Computed values

Crystal; System; Method; Remark; Result
rock salt AlN with Ca on 8.33% of the cation sites and Ti on 8.33% of the cation sites; stress-free, one quasi-random Al40Ca4Ti4N48 cell; HSE06 on r2SCAN+rVV10 geometries; this method missed its lab check; computed band gap (counting any defect levels) 2.5 eV
tetragonal (P42/nmc) ZrO2 with La on 12.5% of the cation sites and compensating vacancies on 3.12% of the O sites, with the dopants filling adjacent cation planes in turn, normal to the polar phase's a axis; stress-free, Zr28La4O62 cell; HSE06 on r2SCAN+rVV10 geometries; "not checked against measurements; the tetragonal cell is distorted, and is tetragonal only on average"; computed band gap (counting any defect levels) 5.5 eV
MoSe2 (bottom)/WSSe (top) bilayer with stacking sequence AbA BcB and S-W-Se planes in ascending order; sites lettered from the bottom, anions in capitals, strained to a common lattice; HSE06 on r2SCAN+rVV10 geometries; not checked against measurements; computed band gap 1.5 eV
halite-type Al0.75Sc0.25N with gallium replacing 33.3% of the host cations; stress-free, one quasi-random Al20Ga16Sc12N48 cell; HSE06 on r2SCAN+rVV10 geometries; this method missed its lab check; computed band gap (counting any defect levels) 3.3 eV
Pb-doped antipolar orthorhombic Pbca Hf0.5Zr0.5O2 with 9.38% Pb on the cation sites and 4.69% charge-compensating O vacancies on the O sites; stress-free, one quasi-random Zr15Hf14Pb3O61 cell; HSE06 on r2SCAN+rVV10 geometries; not checked against measurements; computed band gap (counting any defect levels) 4.0 eV
wurtzite GaN with B on 16.7% of the cation sites; (0001) film at -3% biaxial strain, one quasi-random Ga40B8N48 cell; r2SCAN+rVV10; the same calculation in HSE06 missed its lab check; computed band gap (counting any defect levels) 2.8 eV
P21/c monoclinic phase of ZrO2 with Sc dopants at 6.25% of cation sites and charge-neutralizing O vacancies at 1.56% of sites; stress-free, one quasi-random Zr30Sc2O63 cell; DFT-HSE06; not checked against measurements; computed band gap (counting any defect levels) 5.0 eV
non-polar orthorhombic (Pbcn) HfO2 with Zr on 75% of the cation sites, with the dopants filling adjacent cation planes in turn, normal to the polar phase's a axis; stress-free, Zr24Hf8O64 cell; DFT-r2SCAN; -; computed band gap (counting any defect levels) 5.0 eV
layered hexagonal (held flat) ZnO with Li on 8.33% of the cation sites and Ga on 8.33% of the cation sites; stress-free, one quasi-random Zn40Li4Ga4O48 cell; HSE06 on r2SCAN+rVV10 geometries; this method missed its lab check; computed band gap (counting any defect levels) 2.5 eV
rutile TiO2 with 1 Pb for Ti and 2 interstitial H in 8 formula units; lowest arrangement found, stress-free, space group Cm; DFT (LDA); not checked against measurements; computed band gap 1.2 eV
antipolar orthorhombic (Pbca) ZrO2 with Ce on 12.5% of the cation sites, with the dopants filling adjacent cation planes in turn, normal to the polar phase's c axis; stress-free, Zr28Ce4O64 cell; HSE06 on r2SCAN+rVV10 geometries; not checked against measurements; computed band gap (counting any defect levels) 4.0 eV
m-phase HfO2 (P21/c) with a tellurium content of 6.25% of all cations; stress-free, one quasi-random Hf30Te2O64 cell; HSE06 on r2SCAN+rVV10 geometries; not checked against measurements; computed band gap (counting any defect levels) 4.7 eV
tetragonal (P42/nmc) Hf0.5Zr0.5O2 with Sc on 12.5% of the cation sites and compensating vacancies on 3.12% of the O sites; clamped to the polar phase's (111) plane at -2% biaxial strain, in its own lowest orientation, one quasi-random Hf14Zr14Sc4O62 cell; r2SCAN+rVV10; not checked against measurements; computed band gap (counting any defect levels) 4.6 eV
wurtzite GaN in which Be replaces 8.33% of the cations and O replaces 8.33% of the anions; stress-free, one quasi-random Ga44Be4N44O4 cell; DFT (LDA); the same calculation in HSE06 missed its lab check; computed band gap (counting any defect levels) 2.2 eV
perovskite compound BaTiO3; (001) film at +2% biaxial strain, space group Amm2; DD-PBE0 on r2SCAN+rVV10 geometries; not checked against measurements; computed band gap 3.9 eV
rutile cell of 8 TiO2 formula units with 2 Ti replaced with Al and 1 O atom removed; lowest arrangement found, (101) film at 0% biaxial strain, space group Cm; HSE06 on r2SCAN+rVV10 geometries; not checked against measurements; computed band gap 3.8 eV
perovskite compound LaAlO3; (111) film at -2% biaxial strain, space group C2/m; r2SCAN+rVV10; "not checked against measurements; its symmetry isn't settled"; computed band gap 4.2 eV
monoclinic (P21/c) HfO2 with Gd on 3.12% of the cation sites and F on 1.56% of the anion sites; stress-free, one quasi-random Hf31GdO63F cell; DFT-HSE06; "not checked against measurements; 4f levels left out"; computed band gap (counting any defect levels) 5.8 eV
wurtzite ZnO with Mg on 33.3% of the cation sites; (0001) film at +1% biaxial strain, one quasi-random Zn32Mg16O48 cell; HSE06 on r2SCAN+rVV10 geometries; this method missed its lab check; computed band gap (counting any defect levels) 3.3 eV
wurtzite Al0.75Sc0.25N containing 16.7 at.% lanthanum relative to total cations; (0001) film at 0% biaxial strain, one quasi-random Al28Sc12La8N48 cell, uniform polarization reversal through the layered hexagonal structure; HSE06 on r2SCAN+rVV10 geometries; -; computed band gap (at the transition state) 2.6 eV
polar orthorhombic (Pca21) Hf0.5Zr0.5O2 with Sr on 6.25% of the cation sites and compensating vacancies on 3.12% of the O sites; (111) film at 0% biaxial strain, one quasi-random Hf15Zr15Sr2O62 cell; HSE06 on r2SCAN+rVV10 geometries; not checked against measurements; computed band gap (counting any defect levels) 5.1 eV
NbOI2-type NbOBr2 monolayer; at +4% strain along the halogen-bridged axis with the other axis held, relaxed from a polar start; DFT (LDA); "not checked against measurements; it has no polar well"; computed band gap 0.5 eV
perovskite SrTiO3 with 1 In for Ti and 1 interstitial H in 4 formula units; lowest arrangement found, stress-free, space group P1; DD-PBE0 on r2SCAN+rVV10 geometries; not checked against measurements; computed band gap 3.8 eV
an α-In2Se3-type monolayer of In2Se3; at -4% biaxial strain, relaxed from a polar start, fourfold metal below and sixfold above; HSE06 on r2SCAN+rVV10 geometries; "not checked against measurements; another form is lower than the polar one"; computed band gap 1.6 eV
zinc-blende-type GaN alloyed with Er at a cation fraction of 50%; stress-free, one quasi-random Ga24Er24N48 cell; DFT (LDA); "the same calculation in HSE06 missed its lab check; 4f levels left out"; computed band gap (counting any defect levels) 1.8 eV
monoclinic (P21/c) HfO2 with Ti on 6.25% of the cation sites; stress-free, one quasi-random Hf30Ti2O64 cell; DFT-HSE06; not checked against measurements; computed band gap (counting any defect levels) 4.7 eV
Y-doped antipolar orthorhombic Pbca Hf0.5Zr0.5O2 with 6.25% Y on the cation sites and 1.56% charge-compensating O vacancies on the O sites; clamped to the polar phase's (001) plane at -2% biaxial strain, in its own lowest orientation, one quasi-random Hf15Zr15Y2O63 cell; HSE06 on r2SCAN+rVV10 geometries; not checked against measurements; computed band gap (counting any defect levels) 5.1 eV
rutile TiO2; (110) film strained 50% of the way to the lattice of RuO2, space group Cmm2; HSE06 on r2SCAN+rVV10 geometries; not checked against measurements; computed band gap 3.4 eV
zinc blende AlN with Dy on 33.3% of the cation sites; stress-free, one quasi-random Al32Dy16N48 cell; HSE06 on r2SCAN+rVV10 geometries; "this method missed its lab check; 4f levels left out"; computed band gap (counting any defect levels) 3.7 eV
Sn-substituted Zn0.67Mg0.33O in the zinc blende structure, 2.08% of cation sites, charge-balanced by empty cation sites (2.08% of cation sites); stress-free, one quasi-random Zn30Mg16SnO48 cell; DFT-PBEsol; the same calculation in HSE06 missed its lab check; computed band gap (counting any defect levels) 0.9 eV
Al-doped antipolar orthorhombic Pbca ZrO2 with 6.25% Al on the cation sites and 1.56% charge-compensating O vacancies on the O sites; clamped to the polar phase's (001) plane at -3% biaxial strain, in its own lowest orientation, one quasi-random Zr30Al2O63 cell; HSE06 on r2SCAN+rVV10 geometries; not checked against measurements; computed band gap (counting any defect levels) 5.2 eV
antipolar Pbca-Hf0.5Zr0.5O2 with 6.25% of the host cations replaced by cerium; clamped to the polar phase's (001) plane at -3% biaxial strain, in its own lowest orientation, one quasi-random Hf15Zr15Ce2O64 cell; DFT (LDA); not checked against measurements; computed band gap (counting any defect levels) 2.4 eV